MgCu2Sn2 (C2/m) by MACE-MPA-0 (machine-learned potential) -> formation energy -0.03 eV atom⁻¹
SrTaNO2 (P4mm) by r²SCAN+D3(BJ)-ATM -> average high-frequency dielectric constant 5.224, static refractive index n(0) averaged over directions 2.286
ZrCuPdAu (Pmmm) by r2SCAN -> formation energy -0.28 eV atom⁻¹
Ag2CuSnS4 (I-4) by HSE06 -> formation energy -0.26 eV atom⁻¹
Sc4InN2S (P-6m2) by LDA -> theoretical VBM–CBM gap 0.00 eV
Hg3ZnTe4 (Amm2), under 2 GPa by Stillinger-Weber (force field) -> atomic volume 30.9 Å³ per atom
In3Al4P4As3 (R3m) by r2SCAN (remark: without LO-TO splitting) -> highest optical phonon frequency at Γ 454 cm⁻¹
Sn2TeS2 (C2/m) by rev-vdW-DF2 -> atomic volume 26.1 Å³ per atom
TaNb2C2 (C2/m) by HSE12s -> theoretical VBM–CBM gap 0.00 eV
Hf3SnO8 (P2) by evGW@r²SCAN -> theoretical VBM–CBM gap 6.39 eV
Gd3Na2InS6 (C2/m) by B3PW91 -> largest single-site spin moment (m_max) 6.854 μ_B
ScAlN2 (P-4m2), +1% biaxial strain parallel to (110) by DD-RSH-CAM -> theoretical VBM–CBM gap 3.90 eV
Zn6S5O (Pm) by HSE06 -> theoretical VBM–CBM gap 2.15 eV
CuPtSn8 (C222) by r2SCAN -> a-axis lattice constant 6.387 Å, b-axis length 11.71 Å, length of lattice vector c 6.411 Å, mass density 8.367 g/cm^3, average distance from each atom to its closest neighbor 2.782 Å
RbInBr6 (P1) by DD-r²SCANH -> theoretical VBM–CBM gap 4.91 eV
TiMoPtNi (Pmmm) by TM -> density of states within about 0.2 eV of the Fermi energy 0.776 states/eV per atom, Fermi-surface average of vF 3.820 10⁵ m/s
ZnCd2Al3Bi3Se3 (Cm) by r2SCAN -> atomic volume 29.4 Å³ per atom
ZnIn4P4S (R3m) by MACE-MPA-0 (machine-learned potential) -> polycrystalline shear modulus in the Voigt-Reuss-Hill approximation 27.25 GPa, E_VRH 71.69 GPa, C11 107.2 GPa, C12 46.15 GPa, C13 38.77 GPa, C33 121.6 GPa
Li2GeF6 (P-31m) by r2SCAN -> static dielectric constant κ 6.8
CuZnInSe3 (Cm) by r2SCAN -> atomic volume 24.0 Å³ per atom
RbBaSrO6I (R3) by GW (G0W0@PBE) -> theoretical minimum direct energy gap 4.420 eV
Mg2SnGeN4 (Pmn21), ε_[100] = -0.5%, uniaxial by PBEsol -> total energy per atom referenced to zero strain 0.233 meV atom⁻¹, longitudinal stress in uniaxial tension (+) or compression (−) -1.171 GPa
CdBeSeTe (Pmm2) by r2SCAN -> theoretical VBM–CBM gap 1.47 eV
K2PdS2 (Cmc21) by PET-OMat-S (machine-learned potential) -> formation energy -0.91 eV atom⁻¹